Computed values

hybrid DFT (HSE06) predicts that HfIr₃B₄ (P6₃/m, hexagonal) (r2SCAN structure) has an areal ballistic conductance for transport normal to the (0001) plane of 0.493 ×10¹⁵ S/m², an areal ballistic conductance for transport normal to the (10-10) plane of 0.280 ×10¹⁵ S/m², an areal ballistic conductance for transport normal to the (11-20) plane of 0.278 ×10¹⁵ S/m² and an areal ballistic conductance for transport normal to the (10-11) plane of 0.457 ×10¹⁵ S/m².
PBE0-D3(BJ)//ωB97X-D3(BJ) predicts that the gas-phase dissociative electron attachment e⁻ + SnMe3F → SnMe2F + CH3⁻ (remark: not checked against measurements) has an E_th (thermochemical, 0 K) of 2.95 eV.
r2SCAN ΔSCF on r2SCAN+rVV10 geometries gives an O atom (in ClMoO2; bonded to Mo; one of 2 alike) of the adsorbed product of the step O-H* + MoO2Cl2 → O-MoO2Cl* + HCl on silicon (100) surface (2×1) whose dimers each carry one hydrogen atom and one OH group, with all the groups on the same side of the row (coverage 0.85 per nm²) (remark: not checked against measurements; the product may have lower forms; less sure, as electrons probably drifted into a level that the hole pulls down) an O 1s core-level shift with respect to Mo-bound O in gaseous MoO₂Cl₂ of -3.10 eV and a final-state contribution to the O 1s core-level shift relative to O bonded to Mo in gas-phase MoO₂Cl₂ of -2.06 eV.
transition-state theory on CCSD(T)//PBE0-D3(BJ) predicts that the gas-phase reaction BiH3 → BiH + H2 (remark: not checked against measurements; the products need a change of spin) has a decadic logarithm of k∞ in s⁻¹ at a temperature of 200 °C of 1.6, a decadic logarithm of k∞ in s⁻¹ at a temperature of 300 °C of 3.7 and a decadic logarithm of k∞ in s⁻¹ at a temperature of 400 °C of 5.2.
r2SCAN with a full core hole predicts that an O atom (neighbours Zn at 1.98 Å (which has 4 O), In at 2.07 Å (4 O), Zn at 2.09 Å (4 O), Zn at 2.13 Å (4 O); 2.54 Å from the defect) at an O vacancy (charge +2; the missing O was bonded to 2 In and 2 Zn; nearest metals In at 2.5 Å, Zn at 2.6 Å, Zn at 2.6 Å, Zn at 2.6 Å and In at 2.7 Å) in amorphous In-Ga-Zn oxide (In:Ga:Zn = 5:1:6) (1 eV broadening, energy scale calibrated to ZnO's measured peak) (remark: such values missed their lab check; a learned potential made the glass) has an O K-edge XAS peak position (5th of 5 peaks) of 544.7 eV.
DFT-PBEsol gives Si substituting for Al at the metastable form of the coincidence interface of RuAl(110) with O-terminated α-quartz SiO2(0001) (one solute atom per 1.26 nm², matched at 10:6 surface cells, rotated by 0°, SiO2 strained by 1.1% and -1%) (remark: the same calculation in r2SCAN missed its lab check; an idealized interface, with no sites tried inside the SiO2; the partner has distorted; the clean interface may be only metastable; the interface was relaxed in a higher electronic state; the conductor would break within itself first; the fracture surfaces are metastable; the bare oxygen-rich face may have a lower form) a ΔW_sep per solute atom (Rice-Wang), solute on the RuAl fracture surface, negative for embrittlement of 0.11 eV.
B3LYP-D4/C-PCM with 12 explicit outer waters gives [Bi(HO₂)₂(H₂O₂)(OH)(H₂O)](aq) (square pyramidal, singlet, ligand bound by 2 O and 1 OH, protonated at O ×3 and coordinated O; ligand, in any protonation state: peroxide) an average Bi–O(ligand) bond length of 2.218 angstrom, a mean bond length from Bi to the ligand's OH of 2.866 Å, a ⟨r(Bi–O_OH)⟩ of 2.157 angstrom, an average bismuth–water bond length of 2.670 angstrom, a count of donated hydrogen bonds to outer-sphere water of 5 and a number of HOH···solute hydrogen bonds from the outer waters of 6.
B3LYP-D4/C-PCM gives the transition state of the second step of aqueous silicon–nitrogen bond cleavage by HF in the silicon nitride model compound SiF₃–NH₂ (3 further explicit waters, etchant at 1 mol/L, associative path; at this point: H transfer) a Si–N distance to the leaving group of 1.766 angstrom and a magnitude of the imaginary vibrational frequency of 400 cm^-1.
rev-vdW-DF2 predicts that adsorbed SiCl₃CH₃ on Si-terminated CoSi₂(111) has an adsorption-induced change in zero-point energy of 0.01 eV, an adsorbate net charge from Bader charge analysis of -0.04 e, a work-function difference between the surface with and without the adsorbate, one adsorbate per 1.12 nm² of 0.05 eV and a highest harmonic wavenumber of the adsorbate of 3036 cm^-1.
rev-vdW-DF2//r2SCAN+rVV10 gives the ligand transfer F* + GeCl4 → Cl* + GeFCl3, which hands Cl to a top Ga atom (originally bonded to 3 F and 2 O) on surface-fluorinated β-Ga₂O₃(010), 11.6 F nm⁻² (1.37 nm² cell) (remark: r2SCAN+rVV10 missed its lab check on barriers; the ligand ends on another atom; the surface is metastable, as it has a lower form) an overall energy barrier, desorption included (largest energy rise from any state to any later state) of 0.47 eV.
r2SCAN+rVV10 predicts that a lone Cu adatom on Cu(100) capped with one pseudomorphic Pd monolayer (remark: not checked against measurements; a lower route may have been missed; the adatom is partly embedded, or the surface buckles under it; the added element's arrangement is assumed) has a hopping barrier along the easiest diffusion direction of 0.549 eV.
DFT (r2SCAN) gives a Si vacancy with added H near the interface of SiO2 on the polar faces of 4H-SiC (3.2 Å into the 4H-SiC from interface 1, the Si face, (0001), of 4H-SiC against SiO2) (remark: one site in one model; not checked against measurements) a passivation reaction energy referenced to H₂ molecules, with the Fermi level at midgap of 4H-SiC (negative = exothermic) of -1.84 eV.
optB88-vdW//rev-vdW-DF2 predicts that nickel (111) substrate carrying an adsorbed layer of atomic nitrogen (0.85 nm² cell) (remark: not checked against measurements; the surface itself rearranges; at best metastable in rev-vdW-DF2) has an average formation energy per adsorbate with respect to N₂ gas, 14.2 adsorbates/nm² of 0.39 eV.
harmonic transition-state theory on optB88-vdW//rev-vdW-DF2 gives Ru(C₂H₄)_ads → Ru_ads + C₂H₄_ads on ruthenium (10-15) (remark: the same calculation in rev-vdW-DF2 missed its lab check on barriers; no saddle was found on the path) a log10 of the rate constant of the forward reaction in s⁻¹ at 200 °C of 11.4, a log10 of the rate constant of the forward reaction in s⁻¹ at 300 °C of 11.8, a log10 of the rate constant of the forward reaction in s⁻¹ at 400 °C of 12.1 and a base-10 logarithm of the per-site reverse rate constant in s⁻¹ at 300 °C and unit coverages of 11.0.
scalar-relativistic MP2 gives an isolated pair of neutral Ni and Mo atoms (lowest electronic state found, relative to the separate atoms) (remark: not checked against measurements; less sure, as one determinant describes the pair poorly) a potential energy of interaction with the atoms 0.9 Å apart of 178.3 eV, a potential energy of interaction with the atoms 1 Å apart of 106.5 eV, a potential energy of interaction with the atoms 1.1 Å apart of 63.37 eV, a potential energy of interaction with the atoms 1.2 Å apart of 36.83 eV and a potential energy of interaction with the atoms 2 Å apart of -0.248 eV.
LAK on r2SCAN geometries gives an O atom (bonded to 3 In and 1 Zn; 3.16 Å from the defect) at an O vacancy holding two H (charge 0; as two H on metals; the missing O was bonded to 1 In, 1 Ga and 1 Zn; nearest metals Ga at 1.7 Å, Zn at 1.8 Å, In at 2.7 Å, Zn at 2.8 Å and In at 3.5 Å) in a-InGaZnO₄ at a low density of 5.24 g/cm³ (remark: such values missed their lab check; a learned potential made the glass) an oxygen-17 quadrupolar coupling C_Q of 3.05 MHz.